First-principles data

According to DD-r2SCANH with spin-orbit coupling, KAgF2 [I41/amd] has a DD-r²SCANH direct–fundamental gap difference E_g,dir − E_g of 0.52 eV.